Simulation summary

r2SCAN+rVV10 run on tetragonal AlNdSrO₄ (space group I4mm) finished: density = 6.26 g/cm³, energy above competing phases = -1 meV/atom
rev-vdW-DF2 run on Ga2Sb2Te5 (space group C2/m) finished: volume = 29.8 Å³/atom